Simulation summary

amorphous HfO2 surface with an OH density of 6.7 nm⁻², reaction O-H* + Hf(NMe2)4 → O-Hf(NMe2)3* + HNMe2 (Hf(NMe2)4 = tetrakis(dimethylamido)hafnium) at a full inhibitor layer of methanesulfonic acid (bound by MeSO3H + OH* → CH3SO3* + H2O; 4.2 per nm²), 1.19 nm² cell
functional: r2SCAN+rVV10
remark: not checked against measurements; a surface atom is drawn up, over an unknown barrier; from a constrained structure, not a true saddle; one patch of a glass that a learned potential made; the top may be a constrained point on the way into the layer
E_TS relative to the separated reactants: 0.36 eV
transition-state destabilization by the inhibitor (positive if raised), inhibited minus uninhibited surface at their respective best sites: 2.41 eV

NH2/NH-terminated amorphous Si3N4 (4.3 NH2/nm², 4.3 NH/nm²), reaction N-H* + Ru(tmm)(CO)3 → N-Ru(CO)3(tmm·H)* (Ru(tmm)(CO)3 = tricarbonyl(trimethylenemethane)ruthenium) at a full inhibitor layer of acetic acid (bound by AcOH + NH2* → C2H3O2* + NH3; 4.3 per nm²), 1.16 nm² cell
functional: HSE06-D3(BJ)//r2SCAN+rVV10
remark: not checked against measurements; its edge-sharing tetrahedra may be unusually reactive; one patch of a glass that a learned potential made; other bonds change too; the slab has a lower form
E_TS relative to the separated reactants: 2.11 eV
activation energy from the adsorbed state: 2.78 eV
transition-state destabilization by the inhibitor (positive if raised), inhibited minus uninhibited surface at their respective best sites: 1.76 eV
reaction energy before product desorption, relative to the separated reactants: 1.09 eV

amorphous Al2O3 surface with an OH density of 7.2 nm⁻², reaction O-H* + WCl5 → O-WCl4* + HCl at a full inhibitor layer of acetylacetone (enol) (bound by Hacac + OH* → C5H7O2* + H2O; 3.6 per nm²), less one molecule per cell,, 1.11 nm² cell
functional: HSE06-D3(BJ)//r2SCAN+rVV10
remark: not checked against measurements; one patch of a glass that a learned potential made; the slab has a lower form; the top may be a constrained point on the way into the layer
E_TS relative to the separated reactants: -0.72 eV
transition-state destabilization by the inhibitor (positive if raised), inhibited minus uninhibited surface at their respective best sites: 0.83 eV

hydroxylated α-cristobalite SiO2(101) with 4.9 single silanols per nm², reaction O-SiMe2(NMe2)* + O3 → O-SiMe2(NMeCH2-OOOH)* (oxidant's insertion; following O-H* + SiMe2(NMe2)2 → O-SiMe2(NMe2)* + HNMe2; the grafted Si is bonded to one O of the surface), 1.63 nm² cell
functional: r2SCAN+rVV10
remark: not checked against measurements; a lower path may exist; one determinant describes ozone poorly
E_TS relative to separated reactants: -0.31 eV
activation energy for the back reaction: 1.79 eV

a-WO3 with 4.1 OH/nm² (W native oxide model), reaction [C4H9O3P]H* + Ru(EtCp)2 → [C4H9O3P]Ru(EtCp)* + EtCpH (Ru(EtCp)2 = bis(ethylcyclopentadienyl)ruthenium) at a full inhibitor layer of butylphosphonic acid (bound by BuPO3H2 + OH* → PC4H10O3* + H2O; 1.4 per nm²), 1.46 nm² cell
functional: HSE06-D3(BJ)//r2SCAN+rVV10
remark: not checked against measurements; its electronic state is in doubt; may be too low, as electrons probably enter the slab's coarsely sampled conduction band; one patch of a glass that a learned potential made
E_TS relative to the separated reactants: 1.97 eV
activation energy from the adsorbed state: 3.00 eV
reaction energy before product desorption, relative to the separated reactants: 0.84 eV
ΔE_rxn (separated reactants → separated products): 1.88 eV

clean molybdenum (110) surface, reaction MoO2Cl2 → MoO2Cl* + Cl* at a full inhibitor layer of butylamine (bound by BuNH2 → C4H10N* + ½ H2; 5.9 per nm²), less one molecule per cell,, 1.54 nm² cell
functional: rev-vdW-DF2//r2SCAN+rVV10
remark: not checked against measurements; from a constrained structure, not a true saddle; the inhibitors move aside, over an unknown barrier; the top may be a constrained point on the way into the layer
E_TS relative to the separated reactants: 0.53 eV

clean tungsten (110) surface, reaction HfCp(NMe2)3 → C11H22HfN3* + H* (by C-H scission; HfCp(NMe2)3 = (cyclopentadienyl)tris(dimethylamido)hafnium) at a full inhibitor layer of trimethoxy(propyl)silane (bound by Si(nPr)(OMe)3 → SiC5H13O2* + CH2O* + ½ H2; 2.0 per nm²), less one molecule per cell,, 1.48 nm² cell
functional: rev-vdW-DF2//r2SCAN+rVV10
remark: not checked against measurements; the reference layer relaxed to a lower form
E_TS relative to the separated reactants: -0.98 eV
activation energy from the adsorbed state: 0.57 eV
transition-state destabilization by the inhibitor (positive if raised), inhibited minus uninhibited surface at their respective best sites: 1.69 eV
reaction energy before product desorption, relative to the separated reactants: -2.03 eV

clean ruthenium (0001) surface, reaction [C4H9S]* + HfCl4 → Cl* + [C4H9S]HfCl3 at a full inhibitor layer of butanethiol (bound by BuSH → C4H9S* + ½ H2; 5.7 per nm²), less one molecule per cell,, 1.57 nm² cell
functional: r2SCAN+rVV10
remark: not checked against measurements; from a constrained structure, not a true saddle; the top may be a constrained point on the way into the layer
E_TS relative to the separated reactants: 0.79 eV

bare Cu(111), reaction HfCp(NMe2)3 → C11H22HfN3* + H* (by C-H scission; HfCp(NMe2)3 = (cyclopentadienyl)tris(dimethylamido)hafnium) at a full inhibitor layer of 3-hexyne (bound by hexyne → C6H9* + ½ H2; 2.7 per nm²), less one molecule per cell,, 1.48 nm² cell
functional: r2SCAN+rVV10
remark: not checked against measurements; an unconfirmed saddle; the inhibitors move aside, over an unknown barrier
E_TS relative to the separated reactants: 0.08 eV
activation energy from the adsorbed state: 1.08 eV
transition-state destabilization by the inhibitor (positive if raised), inhibited minus uninhibited surface at their respective best sites: 0.73 eV

hydroxylated m-ZrO2(-111) with 4.5 bridging OH/nm², reaction O-H* + MoO2Cl2 → O-MoO2Cl* + HCl at a full inhibitor layer of butanethiol (bound by BuSH + OH* → C4H9S* + H2O; 3.0 per nm²), less one molecule per cell,, 1.33 nm² cell
functional: rev-vdW-DF2//r2SCAN+rVV10
remark: not checked against measurements; from a constrained structure, not a true saddle; the products lie above the transition state
E_TS relative to the separated reactants: -0.78 eV
transition-state destabilization by the inhibitor (positive if raised), inhibited minus uninhibited surface at their respective best sites: 0.93 eV

bare TiN(100), reaction MoF6 → MoF6* (between the inhibitors) at a full inhibitor layer of butanethiol (bound by BuSH → C4H9S* + ½ H2; 5.6 per nm²), less one molecule per cell,, 1.78 nm² cell
functional: r2SCAN+rVV10
remark: not checked against measurements; the inhibitors move aside, over an unknown barrier; the reference layer relaxed to a lower form; the top may be a constrained point on the way into the layer
E_TS relative to the separated reactants: -0.99 eV